DFT results

MACE-MPA-0 (machine-learned potential) run on tetragonal PtAu8 (I4/mmm) finished: enthalpy of formation = 0.01 eV/atom
MACE-MPA-0 (machine-learned potential) run on monoclinic B5N3As2 (Cm) (remark: doubtful: it relaxed to a cell whose proportions differ from the given one's by over 8%) finished: enthalpy of formation = -0.20 eV/atom
GGA-PBEsol run on cubic Mg4Hf4CuAg3Zn4 (P-43m) finished: enthalpy of formation = -0.14 eV/atom
HSE run on tetragonal WIr8 (I4/mmm) (remark: doubtful: it includes the strain energy of another functional's geometry) finished: enthalpy of formation = -0.20 eV/atom
LDA run on tetragonal Cs2AgCuBr5Cl (I4mm) (remark: doubtful: it includes the strain energy of another functional's geometry) finished: enthalpy of formation = -1.22 eV/atom
rVV10 run on tetragonal CaMgAu2 (P4/mmm) (remark: doubtful: it includes the strain energy of another functional's geometry) finished: enthalpy of formation = -0.73 eV/atom
r²SCAN+rVV10 run on monoclinic Fe2Ir (C2/m) finished: enthalpy of formation = -0.09 eV/atom
r²SCAN run on monoclinic In3Ga3AsP5 (Pm) finished: enthalpy of formation = -0.35 eV/atom
r²SCAN+D3(BJ) run on orthorhombic MoReSe4 (Pmmn), 2D sheet, layer count 1 finished: enthalpy of formation = -0.37 eV/atom
rVV10 run on rhombohedral Bi8Te3 (R-3m) finished: enthalpy of formation = -0.11 eV/atom
GGA-PBEsol run on orthorhombic La8Pt5AuPb2 (Fmm2) finished: enthalpy of formation = -0.88 eV/atom
optB88-vdW run on ScZr2In3 (Cmmm) (remark: doubtful: it includes the strain energy of another functional's geometry) finished: enthalpy of formation = -0.34 eV/atom